First-principles data

DFT-r2SCAN predicts that Si diffusing interstitially in ditungsten nitride in I4<sub>1</sub>/amd, tetragonal has a Bader charge on Si in the most stable configuration of -0.08 e, a Si magnetic moment in the lowest-energy configuration of 0 μ_B, a relaxation volume Ω<sub>rel</sub> of the lowest-energy state of 22.0 Å3, a nearest silicon-tungsten separation in the lowest-energy state of 2.23 angstrom and a nearest silicon-nitrogen separation in the lowest-energy state of 2.83 angstrom. r2SCAN on r2SCAN+rVV10 geometries gives a surface Si atom (bonded to 3 C, and to F of the adsorbate; level with the adsorbate-free surface's top heavy atom) beside reacted HF (split into F (on Si) and H (on C)) on clean (11-20) surface of the 4H polytype of SiC (surface coverage 0.93 nm⁻²) (remark: other products may be lower) a Si Bader charge (ground state) of 2.93 e and a q<sub>Bader</sub>(Si) with the core hole (hole charge included) of 2.25 e. r2SCAN on r2SCAN+rVV10 geometries predicts that a Si atom (in C2H7NSi; bonded to H and N, and to 2 O of the surface) of the adsorbed product of the step O-H* + O-SiH(NMe2)2* → (O)2SiH(NMe2)* + HNMe2 (earlier: SiH(NMe2)3 binds at O-H and loses NMe2 as HNMe2) on OH-terminated amorphous InGaZnO<sub>4</sub> (6.9 OH nm⁻²) (surface coverage 0.86 nm⁻²) (remark: one small patch, and a learned potential made the glass; the surface is metastable, as it has a lower form; the product may have lower forms) has a Si Bader charge (ground state) of 3.04 e, a q<sub>Bader</sub>(Si) with the core hole (hole charge included) of 2.91 e and a Bader electrons gained by the adsorbate upon core-hole creation (overestimates the charge transfer) of 0.45. r2SCAN on r2SCAN+rVV10 geometries gives a surface Si atom (bonded to H, 4 Ni and Si; 0.1 Å above the adsorbate-free surface's top heavy atom) beside intact adsorbed AlHMe2 on bare NiSi(010), in the setting Pnma, whose b is the shortest axis (coverage 0.89 per nm²) (remark: the thin slab distorts; the surface is metastable, as it has a lower form; partly dissociated, with a bond stretched by over 18%; at best metastable, as a reacted form is lower) a Si Bader charge (ground state) of 0.73 e and a q<sub>Bader</sub>(Si) with the core hole (hole charge included) of -0.12 e. r2SCAN on r2SCAN+rVV10 geometries gives a Si atom (bonded to C and 3 Cl) of intact adsorbed SiMeCl3 on bare Rh(111) (coverage 1.01 per nm²) (remark: at best metastable, as a reacted form is lower) a Si Bader charge (ground state) of 2.83 e, a q<sub>Bader</sub>(Si) with the core hole (hole charge included) of 1.91 e and a Bader electrons gained by the adsorbate upon core-hole creation (overestimates the charge transfer) of 0.67. r2SCAN on r2SCAN+rVV10 geometries predicts that a surface Si atom (bonded to 3 N, and to F of the adsorbate; 0.2 Å below the adsorbate-free surface's top heavy atom) beside the adsorbed product of the step WF5* → WF4* + F* (earlier: WF6 dissociates at its bond to F) on pristine β-Si<sub>3</sub>N<sub>4</sub>(0001) (surface coverage 0.67 nm⁻²) (remark: the surface is metastable, as it has a lower form; the product may have lower forms) has a Si Bader charge (ground state) of 3.11 e and a q<sub>Bader</sub>(Si) with the core hole (hole charge included) of 3.13 e. r2SCAN on r2SCAN+rVV10 geometries predicts that a Si atom (bonded to 2 N and 2 C) of intact adsorbed SiMe2(NMe2)2 on bare anatase TiO2(101) (coverage 0.86 per nm²) has a Si Bader charge (ground state) of 2.90 e, a q<sub>Bader</sub>(Si) with the core hole (hole charge included) of 2.22 e and a Bader electrons gained by the adsorbate upon core-hole creation (overestimates the charge transfer) of 0.15. r2SCAN on r2SCAN+rVV10 geometries predicts that a surface Si atom (bonded to 2 H and 2 Si; 0.1 Å below the adsorbate-free surface's top heavy atom) beside intact adsorbed CH2 on Si<sub>0.5</sub>Ge<sub>0.5</sub>(100)-(2×1):H with one H per dimer atom (surface coverage 0.82 nm⁻²) (remark: one random arrangement of the alloy; partly dissociated, with a bond stretched by over 18%; at best metastable, as a reacted form is lower; a bond of the surface opens) has a Si Bader charge (ground state) of 0.94 e and a q<sub>Bader</sub>(Si) with the core hole (hole charge included) of -0.15 e. DFT-r2SCAN predicts that Y on Hf's site next to interstitial H in HfSiO4 in I41/amd (charge 0, atom: Si with 4 O at 1.60 to 1.69 Å, 2.2 Å from the defect) has a net Bader charge on Si in the ground state of 3.18 e and a Si Bader charge variation ΔQ with respect to the perfect lattice of -0.01 e.